Simulation summary

orthorhombic Sc3CdAg2Sn3 in #38 by r2SCAN (remark: doubtful: it includes the strain energy of another functional's geometry) → energy of mixing from ScAgSn and ScCdSn in the P-62m structure -4.431 meV/atom